Calculated properties

- PbBi2ThSi3O12 (P213): r²SCAN volume 14.8 Å³ per atom
- Te2Se (P21212): r²SCAN volume 36.9 Å³ per atom
- GeSi (Pnma): r²SCAN+rVV10 volume 21.2 Å³ per atom
- Cd2ZnI6 (Ccce): r²SCAN volume 41.6 Å³ per atom
- Sc2O2Te (I4/mmm): r²SCAN volume 16.2 Å³ per atom
- TaNiGa (F-43m): r²SCAN volume 15.4 Å³ per atom
- Rb3LiAg2Si3Te9 (P213): r²SCAN+rVV10 volume 36.8 Å³ per atom
- BeSiB2N4 (I-42m): r²SCAN volume 7.0 Å³ per atom
- Al9PbBi2Sb7Te (R3m): r²SCAN volume 30.6 Å³ per atom
- ZrCoBi (F-43m): r²SCAN volume 19.7 Å³ per atom
- tetragonal lutetium lithium fluoride: r²SCAN volume 11.4 Å³ per atom
- Sm3AlGeS7 (P63): HSE volume 22.1 Å³ per atom